At the LAK level, a two-dimensional crystal of rhombohedral InS [R3m, rhombohedral] (N = 4 layers) (remark: doubtful) shows an ionization potential of 6.20 eV.